3R-MoS2 (R3m), Ag on Mo's site; HSE06 hybrid DFT (remark: less sure for a partly filled d or f shell; a charge may not be stable; a lower state may be missing); (-1/-2) defect level above the top of the valence band: 1.04 eV; (-1/-2) defect level below the bottom of the conduction band: 0.26 eV